MgI2 in P3m1, sheet, 4 layers by HSE06+D3 => calculated minimum direct band gap 4.860 eV
Sn2PtS6 in R-3, 2D form, 1-layer slab by TASK => calculated minimum direct band gap 2.724 eV
(001)-oriented LiYS2 surface in I41/amd, 11.0 Å thick layer by HISS => calculated minimum direct band gap 3.587 eV
Cs3H2F in Immm by LDA => calculated minimum direct band gap 2.504 eV
Sr2Sn3O8 in C2/m by HISS => calculated minimum direct band gap 5.472 eV
(110)-oriented Ba2CaSeO6 surface in Fm-3m, 8.7 Å thick layer by HISS+SOC => calculated minimum direct band gap 3.936 eV
MgSeO3 (magnesium selenite) in Pnma by sX-LDA => calculated minimum direct band gap 5.607 eV
(100)-oriented BaSe2S surface in P-421m, 3.5 Å thick layer by HSE06 => calculated minimum direct band gap 1.702 eV